formula	space group	method	remark	energy relative to the R3c ordering [meV atom⁻¹]
rhombohedral GaScO3	R32	DFT (PBE)	doubtful: it includes the strain energy of another functional's geometry	6.597